Computed values

Q: What does PBEsol ΔSCF on r²SCAN+rVV10 geometries give for an O atom (bonded to H and C) of intact adsorbed EtCOOH on pristine NiAl (110) facet (surface concentration Γ = 1.08 nm⁻²) (remark: not checked against measurements)?
A: The core-level O 1s binding-energy shift (relative to O bonded to H and C in gaseous EtCOOH, after adding the adsorbate-free surface's work function) is -1.59 eV.

Q: What does HSE06 ΔSCF give for an O atom (bonded to 2 Si at 1.63 to 1.66 Å with an angle of 145°; 2.5 Å from the defect's centre; 0.1 Å into the Si from the interface) at a regular Si-Si bond with added S (charge 0; 1.5 Å into the Si from the interface) in a stack of SiO2 on Si(001) (model 3) (remark: atoms' shifts narrowly missed their lab check; one small model of the interface)?
A: The E$_B$(O 1s, with defect) − E$_B$(O 1s, same atom without defect) is 0.43 eV.

Q: What does LAK ΔSCF on r²SCAN geometries give for an O atom (bonded to 1 Al at 1.88 Å and 3 Mo at 2.06 to 2.17 Å; 1.2 Å outside the electrode's outer plane) in a stack of amorphous Al2O3 between Mo(110) electrodes with 6.2 more O per nm² (remark: atoms' shifts narrowly missed their lab check; one small model of the interface; the stack has a lower, rebuilt form; the shift's zero is unsure by a few tenths of an eV)?
A: The O 1s peak shift toward higher binding energy from the average position in a-Al$_2$O$_3$ at 3 to 5.5 Å from the metal surface is -1.20 eV.

Task: estimate the PBEsol ΔSCF on r²SCAN geometries result for a N dopant on an O site in baddeleyite (zirconium dioxide) (charge -1, on the O site with 4 Zr at 2.15 to 2.27 Å, atom: O with 3 Zr at 2.05 to 2.14 Å, 4.3 Å from the defect) (remark: such values missed their lab check).
Answer: oxygen 1s core-electron binding energy minus its value at the same site in the defect-free lattice -0.31 eV and O 1s core-level shift with respect to the site-averaged pristine bulk value -0.54 eV

Task: estimate the HSE06 ΔSCF on r²SCAN+rVV10 geometries result for an O atom (in a molecule with no bond to the surface; bonded to C; accepting 2 H bonds from O) of intact adsorbed butanal on amorphous SiO$_2$ surface with OH at an areal density of 4.1 nm⁻² (surface concentration Γ = 0.69 nm⁻²) (remark: not checked against measurements; one small patch, and a learned potential made the glass; the surface is metastable, as it has a lower form; at best metastable, as a reacted form is lower).
Answer: core-level O 1s binding-energy shift (relative to O bonded to C in gaseous butanal) 0.44 eV

Task: estimate the r²SCAN ΔSCF result for a hydroxyl's O at an O vacancy holding two H (charge +2) in melt-quenched amorphous InGaZnO$_4$ (quench rate 270 K/ps) (remark: a learned potential made the glass; without the cell's charged background, about 0.2 eV higher per unit of positive charge; some sites include a lasting rearrangement of the glass).
Answer: mean O 1s core-level binding-energy shift over 8 sites (relative to the O mean in the defect-free film) 1.53 eV, shift in O 1s core-electron binding energy (ΔCEBE) from the O average of the film without defects, minimum of 8 sites 0.81 eV and highest of 8 site-resolved oxygen 1s binding-energy shifts, with the oxygen mean in the defect-free film taken as zero 2.05 eV

Q: What does r²SCAN ΔSCF give for an O atom (neighbours Zn at 1.93 Å (which has 5 O), In at 2.12 Å (6 O), In at 2.15 Å (6 O), In at 2.27 Å (6 O)) in amorphous indium-zinc oxide (1:1 In:Zn) (quenched sample no. 3, free of defects) (remark: not checked against measurements; a learned potential made the glass)?
A: The ΔBE(O 1s) relative to the O mean in the defect-free film is -0.13 eV.

Q: What does PBEsol ΔSCF on r²SCAN geometries give for an O atom (bonded to 1 Ti at 1.92 Å and 3 Hf at 2.19 to 2.43 Å; bonded to the added Ti; 4.2 Å into the monoclinic HfO2(010) from the electrode's outer plane) at Ti on Hf's site (3.2 Å into the monoclinic HfO2(010) from the electrode's outer plane) in a stack of monoclinic HfO2(010) between TiN(001) electrodes with 3.7 more O per nm² (remark: atoms' shifts narrowly missed their lab check; one small model of the interface; the shift's zero is unsure by a few tenths of an eV)?
A: The ΔBE(O 1s) vs. the defect-free m-HfO$_2$(010) mean at 3–5.5 Å from the metal is 0.30 eV, the initial-state O 1s binding-energy shift with respect to the mean peak position 3–5.5 Å from the metal in monoclinic HfO$_2$(010) without the defect is 0.64 eV and the final-state contribution to the O 1s core-level shift relative to the average line 3 to 5.5 Å from the metal in defect-free monoclinic HfO$_2$(010) is -0.34 eV.